Computed values

Task: estimate the r2SCAN with semicore states result for an O atom (bonded to 2 In and 2 Zn at 1.97 to 2.21 Å) in amorphous In-Ga-Zn oxide (In:Ga:Zn = 3:2:1) (defect-free, quenched sample 3) (remark: such values missed their lab check; a learned potential made the glass).
Answer: quadrupole coupling C_Q of ¹⁷O 2.95 MHz